When the reaction N-H* + SiH4 → N-SiH3* + H2 on amorphous Si2N2O with 1.7 NH2, 3.4 OH and 3.4 NH per nm² (1.18 nm² cell, gas at 10 Pa) is calculated with transition-state theory on ωB97M-V//r²SCAN+rVV10 (remark: r2SCAN+rVV10 missed its lab check on sticking probabilities; its edge-sharing tetrahedra may be unusually reactive; one patch of a glass that a learned potential made; the slab has a lower form; with estimated vibrations), the log10 of the forward rate constant from the adsorbed state (s⁻¹) at 250 °C is -4.3.
When the reaction Ru(PhEt)(Et-chd) → Ru(PhEt)* + Et-chd (Ru(PhEt)(Et-chd) = (1-ethyl-1,4-cyclohexadiene)(ethylbenzene)ruthenium) at a full inhibitor layer of butylphosphonic acid (bound by BuPO3H2 + OH* → PC4H10O3* + H2O; 3.4 per nm²), less one molecule per cell, on a-SiO2 with a surface OH coverage of 4.1 per nm² (1.45 nm² periodic slab, gas held at 10 Pa) is calculated with transition-state theory on HSE06-D3(BJ)//r²SCAN+rVV10 (remark: not checked against measurements; from a constrained structure, not a true saddle; one patch of a glass that a learned potential made; the constraint may raise the top; the slab has a lower form; the true top may be higher; with estimated vibrations), the log10 of the forward rate constant from the adsorbed state (s⁻¹) at 250 °C is -17.3.